Simulation summary

crystal, system, method, remark, QTAIM charge of the attacked Sn center [e], Bader charge on the leaving O atom [e], AIM charge on the nitrogen atom from the reactant molecule [e], partial charge (Bader) on the transferred H [e]
vitreous ZnSnO3, "reaction Sn-O + NH3 → Sn-NH2 + H-O of one molecule with one Sn-O bond, a single Sn–O bond of 1.96 Å picked for a low-lying TS, where the attacked Sn has 5 O neighbours and the leaving O has 1 Sn and 2 Zn, inclined at 110° and 112° to the bond, in the reacted structure", r2SCAN+rVV10, a learned potential made the glass; other bonds change too; the attacked bond doesn't fully break, 2.47, -1.30, -1.39, 0.62